WMoSeTe3 [C2/m], two-dimensional (2D) nanosheet, 2L by PW91 -> hole effective mass (harmonic mean over directions) 1.811 m_0